Calculations on the nitrogen-antimony pair (N_i–Sb_Si) in diamond cubic Si [Fd-3m, No. 227] (charge 0, Cs symmetry, local vibrational mode: the highest of 3) with DFT (r2SCAN) yield a harmonic ¹⁴N → ¹⁵N isotope shift for the defect N atom of -27.0 cm⁻¹.